First-principles data

Q: What does r2SCAN give for monoclinic K2ZnCr2O8·2H2O in C2/c?
A: The electron density-of-states effective mass is 8.9 m_e, the effective density of states at the conduction band edge at 300 K is 6.7e+20 cm^-3, the energy separation between the two lowest conduction bands is 0.00 eV, the hole effective mass is 10 m_e, the DOS effective mass m*_DOS (holes) is 8.0 m_e and the NV (300 K) is 5.7e+20 cm^-3.